According to BLYP, the antifluorite Cl$_{6}$K$_{2}$Pt (110) surface (Fm$\bar{3}$m) (10.3 Å thick) (remark: doubtful: it includes the strain energy of another functional's geometry) has a surface energy of 0.1 J/m2.
At the rev-vdW-DF2 level, the N$_{3}$Ti$_{2}$Zr (10$\bar{1}$0) surface (P$\bar{3}$m1) (5.4 Å thick) shows a density of states within about 0.2 eV of the Fermi level of 0.526 states/eV per atom.
According to PBEsol, As$_{\mathrm{S}}$ in a sheet of Al$_{2}$SSe (1 in every 8 substituted) has a net spin moment of the cell of 1 μB and a largest spin moment on one atom of 0.197 μB.
At the PBEsol level, AlCu$_{2}$InO$_{4}$ (R$\bar{3}$m) (remark: doubtful) shows a mean electronic relative permittivity of 5.555 and a long-wavelength refractive index (mean over directions) of 2.357.
At the WC level, a sheet of CrCl3 shows an electron affinity of 4.7 eV.
At the PET-OMAD-S (machine-learned potential) level, Al$_{3}$GaN$_{6}$Sc$_{2}$ (Cm) shows a transverse speed of sound in a polycrystal of 5.660 km/s and an elastic Debye temperature of 879.9 K.
According to PBE, neutral V$_{\mathrm{Si}}$ (site 3 of 4) in NiPd$_{2}$PtSi$_{4}$ (Pm) (32 atoms/cell) has a density of states within about 0.4 eV of the Fermi level of 0.283 states/eV per atom.
According to LDA, Cr$_{\mathrm{Mn}}$ in cubic perovskite F$_{3}$MnRb (1 in every 8 substituted) has a lattice constant a of 4.132 Å, a mean distance from the doped site to its 6 nearest neighbours of 2.031 Å and a change in volume per atom of -0.459 %.